First-principles data

r²SCAN gives Sc5Si2Te2 (space group Cmce) a NN Si–Si separation of 2.67 angstrom, a distance between the nearest scandium and silicon atoms of 2.76 angstrom and a distance between the nearest scandium and tellurium atoms of 2.96 angstrom.
r²SCAN predicts that Ba5Au2O8 (space group I4/mmm) has an electron DOS mass mde of 0.65 mₑ, a NC (300 K) of 1.3e+19 per cm³, an energy separation to the next conduction band of 0.82 eV, a valence-band hole effective mass of 2.1 mₑ, a mdh* of 2.6 mₑ and an effective valence band density of states (300 K) of 1e+20 per cm³.
r²SCAN predicts that CaSc2S4 (space group Cmcm) has an average Ca Bader charge of 1.54 e, an average Sc Bader charge of 1.88 e and an average S Bader charge of -1.33 e.
r²SCAN predicts that La2PtCuGe4 (space group Amm2) has a volume-normalized absorption cross section of a small nanosphere in water (400–700 nm) of 16 μm²/μm³ and a volume-normalized absorption cross section of a small nanosphere in water (700–1350 nm) of 5.2 μm²/μm³.